Calculated properties

compound	system	functional	remark	distance from N to the nearest host atom [Å]	coordination number of N
one nitrogen atom introduced into the amorphous Al60Ti40 structure	mean over cells, at the most stable site	r2SCAN	a learned potential made the glass	1.97	5.7